{"formula": "TaNbRu2", "sg": "No. 123", "xc": "PBE", "average DOS within approximately ±0.2 eV of the Fermi level [states/eV per atom]": 0.898, "arithmetic mean of the Voigt and Reuss shear moduli [GPa]": 83.74, "Young's modulus (Voigt–Reuss–Hill average) [GPa]": 224.5, "second-order elastic constant C11 [GPa]": 401.0, "second-order elastic constant C12 [GPa]": 135.4, "second-order elastic constant C13 [GPa]": 173.2}